At the r²SCAN+rVV10 level, a vacuum-separated HfO2 (100) slab containing 6 cation planes and constructed from the non-centrosymmetric orthorhombic structure (space group Pca2_1) (polar axis c, 1×2 cell, bare, doped with 2 Al for Hf and 1 O vacancy per 51 Å² cell, dopants in the middle layers) (remark: not checked against measurements; the doped film is only metastable) shows an average effective coordination number (ECN) of aluminum atoms of 4.9, an average nearest-neighbor bond length of Al of 1.869 angstrom, an average net Bader charge per Al atom of 2.50 e, a smallest aluminum–aluminum spacing of 3.08 angstrom, a minimum distance r_min from Al to the O vacancy site of 2.82 angstrom and a change in bond vectors far from the dopant atoms (mean) of 0.13 angstrom.

According to r²SCAN+rVV10, a free-standing (100) film of 6 cation layers cut from polar orthorhombic (Pca21) ZrO2 (polar axis c, 1×2 cell, bare, doped with 2 Al for Zr and 1 O vacancy per 51 Å² cell, dopants in the outermost cation layer) (remark: not checked against measurements) has an average effective coordination number (ECN) of aluminum atoms of 4.35, an average nearest-neighbor bond length of Al of 1.823 angstrom, an average net Bader charge per Al atom of 2.49 e, a smallest aluminum–aluminum spacing of 3.56 angstrom, a minimum distance r_min from Al to the O vacancy site of 2.58 angstrom and a change in bond vectors far from the dopant atoms (mean) of 0.01 angstrom.